compound; system; method; remark; ¹³C isotropic hyperfine parameter a_iso [MHz]; b(¹³C) (where A∥ = a + 2b) [MHz]
cubic diamond (C); pair made of a substitutional magnesium atom and a substitutional beryllium atom (Mg_C–Be_C), charge +1, spin 1/2, about Cs symmetry, nucleus: C with 3 C at 1.48 to 1.52 Å and 1 Mg at 2.02 Å, with the most spin, mean of 2 alike; r2SCAN on HSE06 geometries; in a test radical the isotropic part was over 25% off the all-electron value; 92.4; 44.7